A Ga atom (bonded to 4 O at 1.81 to 1.92 Å) in a-InGaZnO$_4$ (defect-free, melt-quenched sample 1) was studied in HSE06 on r2SCAN geometries (remark: such values missed their lab check; a learned potential made the glass), where its ⁷¹Ga quadrupole coupling constant (C_Q) equals 15.0 MHz.
Within RPBE on rescaled r2SCAN geometries, a suspended (100)-oriented film, 0.72 nm in thickness, of Cu (Fm$\bar{3}$m) (thickness: 4 atomic layers, top-side adsorbate: ordered O at 7.8 atoms/nm², temperature: 300 K, transport direction: [011]) (remark: not checked against measurements) is found to have a width-normalised Sharvin conductance G$_{Sh}$/W of 7.42 G₀/nm, a ballistic electrical conductance divided by cross-section area of 0.783 ×10¹⁵ S/m², a Sharvin conductance per unit area relative to the bulk value of 0.700, a σ/σ$_{bulk}$ in the constant relaxation time approximation with τ = τ$_{bulk}$ of 0.545 and a G$_{bal}$/G$_{bal}$,clean along the same crystal direction of 0.694.
A vacancy of Si next to interstitial F in 4H-SiC (P63mc) (4H polytype, charge 0, spin 3/2, on the hexagonal site of Si, about Cs symmetry, nucleus: F with 1 C at 1.44 Å, part of the defect, 2.45 Å from the atom with the most spin) was studied in HSE06 hybrid DFT (remark: a state with opposed spins is lower; not HSE06's ground state; in a test radical the isotropic part was over 25% off the all-electron value), where its ¹⁹F hyperfine A-tensor eigenvalue with the smallest absolute value equals 324 MHz, its principal fluorine-19 hyperfine coupling of intermediate magnitude equals 372 MHz, its principal value of A(¹⁹F) with the largest magnitude equals 379 MHz and its core-electron contribution A$_{1c}$ to the ¹⁹F Fermi contact term equals -26.6 MHz.
Within r2SCAN+rVV10//rev-vdW-DF2, cyclo[CCH$_2$CH$_2$CHCH(O)CH$_2$CH$_2$CH]* → cyclo[CCCH$_2$CH$_2$CH(O)CHCH$_2$CH$_2$]* + H* on Ir(211) (remark: not checked against measurements) is found to have an energy change of the surface reaction, each species adsorbed on its own of -0.77 eV.
Within r2SCAN meta-GGA, an O atom (bonded to 3 Ga; 3.13 Å from the defect) at an O vacancy (charge 0; the missing O was bonded to 1 In and 2 Ga; nearest metals In at 1.5 Å, Ga at 1.8 Å, Ga at 2.5 Å, Ga at 3.4 Å and Ga at 3.7 Å) in amorphous In-Ga-O with In:Ga = 1:5 (remark: such values missed their lab check; a learned potential made the glass) is found to have a ¹⁷O quadrupolar coupling constant C_Q of 6.87 MHz and a quadrupole asymmetry parameter η of 0.16.
Within optB88-vdW on rev-vdW-DF2 geometries, an ordered monolayer of the thiol C12H23F3S (R-SH → RS* + H*, R = 12,12,12-trifluorododecyl, H* on a surface anion) on bare (0001)-oriented α-Al$_2$O$_3$ substrate (packing density 2.56 molecules/nm², 1 per supercell) (remark: not checked against measurements) is found to have an energy of reaction per attached molecule starting from the unfunctionalised substrate and the gas (negative if downhill) of -2.83 eV.
Within r2SCAN meta-GGA, cubic rocksalt (B1) Al$_{0.67}$Sc$_{0.33}$N with 25% gallium substitution on the cation sublattice (unstressed, disorder represented by a single Al$_{20}$Sc$_{16}$Ga$_{12}$N$_{48}$ quasirandom cell) is found to have a unit-cell dimension a of 4.259 Å.
Within r2SCAN meta-GGA, polar orthorhombic (Pca21) ZrO2 with Dy on 18.8% of the cation sites and compensating vacancies on 4.69% of the O sites (stress-free, one quasi-random Zr26Dy6O61 cell, single domain, axis 1 the long one and 3 along the polarization as counted from fluorite) (remark: not checked against measurements; the polar phase is strongly distorted; a more distorted form of the stress-free polar phase is lower) is found to have an e33 piezoelectric coefficient of -0.10 C/m², an e31 piezoelectric coefficient of 0.28 C/m², an e32 piezoelectric coefficient of -0.36 C/m², an e15 piezoelectric coefficient of 0.19 C/m² and an e24 piezoelectric coefficient of 0.79 C/m².
Within LAK on r2SCAN geometries, an H atom (neighbours Ga at 1.67 Å (which has 4 O), Ga at 1.80 Å (4 O); nearest O at 2.33 and 2.37 Å) at an O vacancy holding two H (charge 0; as two H on metals; the missing O was bonded to 4 Ga; nearest metals Ga at 1.8 Å, Ga at 2.1 Å, Ga at 2.2 Å, Ga at 2.3 Å and Ga at 3.2 Å) in a-Ga$_2$O$_3$ (remark: such values missed their lab check, which had only other elements; a learned potential made the glass; the sign means little, as η is near 1) is found to have a ²H NMR quadrupolar coupling parameter C_Q of 0.052 MHz and a quadrupole asymmetry parameter η of 0.90.
polar orthorhombic (Pca21) ZrO2 with Ce on 12.5% of the cation sites, with the dopants filling adjacent cation planes in turn, normal to the polar phase's c axis (stress-free, Zr28Ce4O64 cell, uniform polarization reversal with the polar and spacer layers swapping roles) was studied in DFT-LDA (remark: the same calculation in r2SCAN+rVV10 missed its lab check; real films switch at far lower fields), where its forward-switching intrinsic E$_c$, from the steepest gradient of the energy–polarization path equals 6.9 MV/cm and its theoretical intrinsic coercivity from the steepest slope of the polarization-reversal path, backward equals 6.8 MV/cm.
Within RPBE on rescaled rev-vdW-DF2 geometries, Ge in place of one Rh atom 5.2 Å below the Rh(110) surface (remark: the same calculation in rev-vdW-DF2 missed its lab check on pure metals) is found to have an E$_f$(Ge_Rh) with respect to solid Ge and Rh of -0.75 eV.
the acid–base equilibrium [Cd(C$_3$H$_4$N$_2$)(H$_2$O)$_5$]²⁺ ⇌ H⁺ + [Cd(C$_3$H$_3$N$_2$)(H$_2$O)$_5$]⁺ in aqueous medium (ligand, in any protonation state: pyrazole) was studied in PBE0-D3(BJ)/SMD//B3LYP-D4 with no outer waters and a literature proton hydration energy (remark: the same calculation in ωB97M-V/SMD missed its lab check; the method's mean absolute error on like measurements is 4.1 log units), where its pKa value at 25 °C equals 10.3.
Within HSE06 hybrid DFT, an O vacancy (charge +1; the missing O was bonded to 2 In, 1 Ga and 1 Zn; nearest metals Ga at 1.6 Å, In at 2.2 Å, In at 2.3 Å, Zn at 2.6 Å and Ga at 3.2 Å) in amorphous In-Ga-Zn-O (In:Ga:Zn = 3:1:1) (remark: not checked against measurements; a learned potential made the glass; the structure isn't a minimum in HSE06; it may ionize in a larger cell) is found to have an E$_q$ − ½(E_(q−1) + E_(q+1)) (> 0: charge state q never stable) of 0.96 eV.
Within r2SCAN+rVV10, a gain peak (mostly the antisymmetric C-H stretch of CH3 bonded to C) in the infrared difference spectrum (after less before, reacting groups only, field normal to the surface, 20 cm-1 line width) of the step N-H* + Si(nPr)Cl3 → N-Si(nPr)Cl2* + HCl on NH$_2$/NH-terminated β-Si$_3$N$_4$(0001) (6.0 NH$_2$ nm⁻², 6.0 NH nm⁻²) (1.5 nm² surface cell) (remark: not checked against measurements; the product may have lower forms) is found to have a gain in integrated IR intensity per cell, taken as that of one line of matching height of 25 km/mol.
Within scalar-relativistic r2SCAN, an isolated neutral Be–Na atom pair (lowest electronic state found, unrestricted calculation) is found to have a twice the total spin projection (2S_z) at 1.2 Å of 1, a twice the total spin projection (2S_z) at 1.3 Å of 1, a twice the total spin projection (2S_z) at 1.4 Å of 1, a twice the total spin projection (2S_z) at 1.5 Å of 1, a twice the total spin projection (2S_z) at 1.6 Å of 1 and a twice the total spin projection (2S_z) at 1.8 Å of 1.
Within HSE06 on r2SCAN+rVV10 geometries, rock salt AlN with Zn on 25% of the cation sites and V on 12.5% of the cation sites (stress-free, one quasi-random Al30Zn12V6N48 cell) (remark: not checked against measurements) is found to have an E$_{VBM}$ − E$_{VBM}$(wurtzite), aligned at the anions of -0.30 eV and a CBM relative to wurtzite CBM (aligned at the anions) of 0.16 eV.
Within ωB97M-V/SMD//B3LYP-D4 with no outer waters, the aqueous equilibrium [Ru(CH3N5)(OH)(H2O)4]²⁺ + CH2N5⁻ ⇌ [Ru(CH3N5)2(OH)2(H2O)2]⁺ + H2O (ligand, in any protonation state: 5-aminotetrazolate) (remark: this method missed its lab check; the method's mean absolute error on like measurements is 8.1 log units) is found to have a log10 of the complex formation constant at 25 °C of 14.4 and a standard free energy of reaction (ΔG°_r, 25 °C) of -82.2 kJ mol⁻¹.
*SiClI$_3$ → *SiI$_3$ + *Cl on NbSi$_2$(10$\bar{1}$2) (Si-terminated) was studied in optB88-vdW//rev-vdW-DF2 (remark: not checked against measurements), where its energy change of the surface reaction, each species adsorbed on its own equals -1.35 eV.
the loss of one H atom from adsorbed CH$_3$CCHC(CH)O to the Mo(321) surface, leaving CH$_3$CCHC(C)O* and H* was studied in harmonic transition-state theory on optB88-vdW//rev-vdW-DF2 (remark: the same calculation in rev-vdW-DF2 missed its lab check on barriers), where its log10 of the forward rate coefficient in s⁻¹ at 200 °C equals 10.3, its log10 of the forward rate coefficient in s⁻¹ at 300 °C equals 10.8, its log10 of the forward rate coefficient in s⁻¹ at 400 °C equals 11.2 and its base-10 logarithm of the per-site reverse rate constant in s⁻¹ at 300 °C and unit coverages equals 4.0.
Within r2SCAN meta-GGA, an O atom (bonded to 1 In and 2 Ga; 2.41 Å from the defect) at interstitial H (charge -1; as a hydroxyl; nearest metals Ga at 2.4 Å, In at 2.7 Å, In at 2.8 Å, Zn at 3.0 Å and In at 3.0 Å) in amorphous In-Ga-Zn-O (In:Ga:Zn = 1:1:2) (remark: not checked against measurements; a learned potential made the glass; it may ionize in a larger cell; metals trap two of the electrons, and in HSE06 such forms are almost never as stable as charge +1; includes a lasting rearrangement of the glass; without the cell's charged background, about 0.2 eV higher per unit of positive charge; with the core hole its sign may differ) is found to have an O 1s binding energy shift in the initial-state approximation, relative to the O mean in the pristine film of 0.06 eV and a defect-induced initial-state shift in the O 1s binding energy of the same atom of -0.01 eV.
zinc blende Ga$_{0.75}$Sc$_{0.25}$N doped with 2.08% Lu on the cation sites (unstressed, disorder represented by a single Ga$_{35}$Sc$_{12}$LuN$_{48}$ quasirandom cell) was studied in DFT-LDA (remark: not checked against measurements), where its unit-cell dimension a equals 4.556 Å.
Ni on Y's site in YAl3N4 (Cm) (an ordered alloy, in the growth that favours it most, with chemical potentials relative to the elements of 0 eV for Ni and -2.89 eV for Y) was studied in r2SCAN with HSE06 band edges (remark: the host itself is unstable; the chemical potentials are unsure; an unsure finite-size correction; not checked against measurements), where its E$_f$(q = +4, E$_F$ = E$_{VBM}$) equals -1.13 eV.
Within r2SCAN meta-GGA, an O vacancy near the interface in HfO$_2$/SiO$_2$/Si(001) (2.6 Å into the amorphous SiO2 from interface 1, the upper (001) face of Si against SiO2, total charge 0, reaction: among the atoms of Si-Si + HF, a step that breaks F-H and forms Hf-O, O-Hf, Si-H and Si-F) (remark: one path at one site in one model; the reactants have a lower arrangement; not checked against measurements) is found to have a ΔE$_{rxn}$ of -3.74 eV.
Within detailed balance with unit sticking on rev-vdW-DF2, cyclo[CH(CH3)CH2CH2CH2CH2] adsorbed on Ru(0001) (remark: this method missed its lab check on binding energies) is found to have a log10 of the desorption rate constant in s⁻¹ at 200 °C of 8.5, a log10 of the desorption rate constant in s⁻¹ at 300 °C of 9.9 and a log10 of the desorption rate constant in s⁻¹ at 400 °C of 10.9.